Simulation summary

BeAu2 (I4/mmm), monocrystalline with (001) top facet, current flow in the plane of that facet and normal to [100], zero surface specularity
functional: r2SCAN + a Boltzmann size-effect model
remark: not checked against measurements; its bulk resistivity comes from a calculation that missed its lab check
thin-film resistivity at 295 K and 5 nm thickness: 15.4 μΩ-cm
thin-film resistivity at 295 K and 10 nm thickness: 11.9 μΩ-cm
thin-film resistivity at 295 K and 20 nm thickness: 9.96 μΩ-cm

gamma′-AlCu3, orientation average, monocrystalline, completely diffuse surface scattering, lattice constant a < b
functional: RPBE + a Boltzmann size-effect model
remark: not checked against measurements; its bulk resistivity comes from a calculation that missed its lab check
thin-film resistivity at 295 K and 5 nm thickness: 12.4 μΩ-cm
thin-film resistivity at 295 K and 10 nm thickness: 8.93 μΩ-cm
thin-film resistivity at 295 K and 20 nm thickness: 7.00 μΩ-cm
thin-film resistivity at 295 K and 50 nm thickness: 5.78 μΩ-cm

Ru2YSi2 (I4/mmm), monocrystalline with (100) top facet, current flow along [010], zero surface specularity
functional: r2SCAN + a Boltzmann size-effect model
remark: not checked against measurements; its bulk resistivity comes from a calculation that missed its lab check
thin-film resistivity at 295 K and 5 nm thickness: 36.5 μΩ-cm
thin-film resistivity at 295 K and 10 nm thickness: 27.8 μΩ-cm
thin-film resistivity at 295 K and 20 nm thickness: 22.9 μΩ-cm

rock salt HfN (Fm-3m), monocrystalline with (111) top facet, current flow along [10-1], zero surface specularity
functional: r2SCAN + a Boltzmann size-effect model
remark: not checked against measurements; its bulk resistivity comes from a calculation that missed its lab check
thin-film resistivity at 295 K and 5 nm thickness: 22.3 μΩ-cm
thin-film resistivity at 295 K and 10 nm thickness: 18.6 μΩ-cm
thin-film resistivity at 295 K and 20 nm thickness: 16.8 μΩ-cm

FeB-type HfSi, monocrystalline with (011) top facet, current flow along [01-1], zero surface specularity
functional: r2SCAN + a Boltzmann size-effect model
remark: not checked against measurements; its bulk resistivity comes from a calculation that missed its lab check
thin-film resistivity at 295 K and 5 nm thickness: 49.2 μΩ-cm
thin-film resistivity at 295 K and 10 nm thickness: 34.4 μΩ-cm
thin-film resistivity at 295 K and 20 nm thickness: 26.1 μΩ-cm

ZrP (Fm-3m), averaged over orientations, single crystal with fully diffuse surfaces
functional: RPBE + a Boltzmann size-effect model
remark: not checked against measurements; its bulk resistivity comes from a calculation that missed its lab check
thin-film resistivity at 295 K and 5 nm thickness: 39.0 μΩ-cm
thin-film resistivity at 295 K and 10 nm thickness: 33.9 μΩ-cm
thin-film resistivity at 295 K and 20 nm thickness: 31.5 μΩ-cm
thin-film resistivity at 295 K and 50 nm thickness: 30.2 μΩ-cm

AuGa2 (Fm-3m), averaged over orientations, single crystal with fully diffuse surfaces
functional: PBEsol + a Boltzmann size-effect model
remark: not checked against measurements; its bulk resistivity comes from a calculation that missed its lab check
thin-film resistivity at 295 K and 5 nm thickness: 19.3 μΩ-cm
thin-film resistivity at 295 K and 10 nm thickness: 14.5 μΩ-cm
thin-film resistivity at 295 K and 20 nm thickness: 11.9 μΩ-cm
thin-film resistivity at 295 K and 50 nm thickness: 10.4 μΩ-cm

C54 TiSi2, (100)-oriented top face, current lying in the (100) plane and normal to [011], single-crystalline, specularity p = 0, setting with a < b < c
functional: r2SCAN + a Boltzmann size-effect model
remark: not checked against measurements; its bulk resistivity comes from a calculation that missed its lab check
thin-film resistivity at 295 K and 5 nm thickness: 25.3 μΩ-cm
thin-film resistivity at 295 K and 10 nm thickness: 18.4 μΩ-cm
thin-film resistivity at 295 K and 20 nm thickness: 14.7 μΩ-cm